Computed values

the gas-phase protolysis Ti(CH3)2Cp2 + HCl → Ti(CH3)Cp2Cl + CH4 | ωB97X-D3(BJ) | S(products) − S(reactants) at 298 K and 1 bar: -2.8 J/(mol K) | vibrational zero-point term in ΔrH: 11.4 kJ mol⁻¹
the gas-phase reaction Mo(CO)5(PF3) → Mo(CO)4(PF3) + CO | PBE0-D3(BJ) (remark: this method missed its lab check) | reaction entropy at a temperature of 298 K and a pressure of 1 bar: 159 J/(mol K)
the gas-phase oxidative addition RhH(PF3)3 + N2H4 → RhH(NH2)2(PF3)3 | ωB97X-D3(BJ) (remark: a species has a lower, rearranged form; a species is a high-lying quintet, not what would really form) | S(products) − S(reactants) at 298 K and 1 bar: -79.6 J/(mol K) | vibrational zero-point term in ΔrH: -28.1 kJ mol⁻¹
the gas-phase ligand exchange Ta(CH3O)5 + SiH3N(CH3)2 → Ta(N(CH3)2)(CH3O)4 + SiH3OCH3 | ωB97X-D3(BJ) | S(products) − S(reactants) at 298 K and 1 bar: -10.7 J/(mol K) | vibrational zero-point term in ΔrH: 0.0 kJ mol⁻¹
vapor-phase protolysis CrO2Cl2 + CH3CH(CH3)OH -> CrO2(CH3CH(CH3)O)Cl + HCl | ωB97X-D3(BJ) | S(products) − S(reactants) at 298 K and 1 bar: -31.3 J/(mol K) | vibrational zero-point term in ΔrH: -9.8 kJ mol⁻¹
protonolysis reaction Ta(CH3O)Br4(g) + CH3OH(g) → Ta(CH3O)2Br3(g) + HBr(g) | ωB97X-D3(BJ) | S(products) − S(reactants) at 298 K and 1 bar: -25.9 J/(mol K) | vibrational zero-point term in ΔrH: -9.7 kJ mol⁻¹
gas-phase oxidative-addition pathway from IrH(PF3)3 + N2H4 to IrH(NH2)2(PF3)3 | ωB97X-D3(BJ) (remark: a species has a lower, rearranged form; a species is a high-lying triplet, not what would really form) | S(products) − S(reactants) at 298 K and 1 bar: -132.5 J/(mol K) | vibrational zero-point term in ΔrH: -7.5 kJ mol⁻¹
gas-phase reaction HfCl4 + B(OH)(OSiH3)2 → Hf(OB(OSiH3)2)Cl3 + HCl, second reactant: a molecular model of boron's hydroxyl; surface modeled: silica | ωB97X-D3(BJ) (remark: the new group bends back onto the metal, which a surface may not allow) | S(products) − S(reactants) at 298 K and 1 bar: -19.3 J/(mol K)
the gas-phase ligand exchange Al(C2H5)2F + Zn(C2H5)2 → Al(C2H5)3 + Zn(C2H5)F | ωB97X-D3(BJ) | S(products) − S(reactants) at 298 K and 1 bar: -13.4 J/(mol K) | vibrational zero-point term in ΔrH: -1.3 kJ mol⁻¹
the gas-phase reaction Ru(Me-amd)3 + H2O → Ru(OH)(Me-amd)2 + HMe-amd, Me-amd: N,N'-dimethylacetamidinato | PBE0-D3(BJ) (remark: not checked against measurements) | reaction entropy at a temperature of 298 K and a pressure of 1 bar: 64 J/(mol K)
protolytic ligand substitution of InCl3(g) with CH3C(O)OH(g) that produces In(CH3C(O)O)Cl2(g) and releases HCl(g) | ωB97X-D3(BJ) | S(products) − S(reactants) at 298 K and 1 bar: -26.6 J/(mol K) | vibrational zero-point term in ΔrH: -11.6 kJ mol⁻¹
the gas-phase ligand exchange NbH3Cp2 + Al(CH3)3 → NbH3(CH3)Cp + Al(CH3)2Cp | ωB97X-D3(BJ) | S(products) − S(reactants) at 298 K and 1 bar: 45.2 J/(mol K) | vibrational zero-point term in ΔrH: -10.9 kJ mol⁻¹